Calculations on Ni4ZnAl (C2/m) with DFT (LDA) yield a mean density of states in a window of roughly ±0.2 eV centred on EF of 0.759 states/eV per atom.
Calculations on ZrReSe4 (C2/m) with DFT-r2SCAN yield a calculated energy band gap of 0.00 eV.
Calculations on the (10-10) CaAgBi surface (P63mc) (16.7 Å thick layer) with BEEF-vdW yield a vacuum work function of 4.16 eV.
With DFT-r2SCAN, we obtain for the (10-10) LaPdAg2In4 surface (R-3m) (6.7 Å thick layer) a calculated energy band gap of 0.00 eV.
With PET-MAD-S 1.6 (machine-learned potential), we obtain for RaAg2SiSe4 (I222) (remark: doubtful: it relaxed to a cell whose proportions differ from the given one's by over 8%) an atomic volume of 27.6 Å³/atom.
Calculations on the (0001) surface of CsMo3S3 (P63/m) (11.0 Å film) with r2SCAN+rVV10 yield a vacuum work function of 4.25 eV.
With HISS+SOC, we obtain for the (010) CdHg2S3 surface (Cc) (6.2 Å thick layer) an ionisation energy of 6.42 eV.
With DFT-r2SCAN, we obtain for CoNi3Cu2 (P4mm) an E_form of 0.06 eV per atom.